First-principles data

Crystal; Symmetry; Theory; Remark; Result; expt.
KCuAsO4; No. 9; DFT (r2SCAN); -; calculated E_g^dir 1.35 eV; -
half-Heusler LiMgBi; -; DFT (PBE); -; calculated E_g^dir 0.41 eV; band gap = 0.4 eV (antifluorite type)
Li5CSe2; No. 12; hybrid DFT (HSE06); -; calculated E_g^dir 3.59 eV; -
ZnF2; I-42d; DFT (r2SCAN); -; calculated E_g^dir 4.90 eV; ZnF2 (P42/mnm): band gap = 7.0 eV
CsTlF2; No. 11; r2SCAN+rVV10; -; calculated E_g^dir 4.27 eV; -
MgP2N4; No. 7; hybrid DFT (HSE06); -; calculated E_g^dir 6.54 eV; -
CaTm2O4; No. 62; hybrid DFT (HSE06); 4f levels left out; calculated E_g^dir 5.48 eV; -
Cs3Co2Al4F21; No. 63; r2SCAN+rVV10; -; calculated E_g^dir 0.35 eV; -
PdICl; No. 14; hybrid DFT (HSE06); -; calculated E_g^dir 1.68 eV; -
MgPt3O6; No. 65; hybrid DFT (HSE06); -; calculated E_g^dir 1.37 eV; -
MgAl2Te4; R-3m; HSEsol; -; "calculated E_g^dir 1.46 eV; ρ_calc 4.55 g/cm^3; E_hull (compound itself excluded from the hull) 30 meV/atom"; -
Cs2LiMnO4; No. 36; r2SCAN+U; -; calculated E_g^dir 2.34 eV; -
Ga2HfBr6; No. 162; hybrid DFT (HSE06); -; calculated E_g^dir 3.01 eV; -
Mg2NiH4; No. 121; DFT (r2SCAN); -; calculated E_g^dir 2.15 eV; Mg2NiH4 (low-temperature monoclinic, C2/c): band gap = 1.68 eV (powder, resistivity and reflection)
KZnAs; No. 187; HSEsol; -; "calculated E_g^dir 1.14 eV; ρ_calc 3.82 g/cm^3; E_hull (compound itself excluded from the hull) 9 meV/atom"; -
NaAsSeS; No. 9; hybrid DFT (HSE06); -; calculated E_g^dir 1.69 eV; -
Lu2Mo3O12; No. 42; hybrid DFT (HSE06); -; calculated E_g^dir 4.31 eV; -
CsCrV2O7; No. 13; r2SCAN+U; -; calculated E_g^dir 1.89 eV; -
Li3Sc3C2Cl4; P-3m1; hybrid DFT (HSE06); -; calculated E_g^dir 1.54 eV; -
AgPb2ReO6; No. 2; hybrid DFT (HSE06); -; calculated E_g^dir 3.23 eV; -
NaGaS2; No. 122; r2SCAN+rVV10; -; calculated E_g^dir 3.25 eV; -
CaAc2S4; No. 122; hybrid DFT (HSE06); -; calculated E_g^dir 3.41 eV; -
BaMnO2; No. 152; r2SCAN+U; -; calculated E_g^dir 2.16 eV; -
Ca(OH)2; No. 15; r2SCAN+rVV10; -; calculated E_g^dir 5.13 eV; -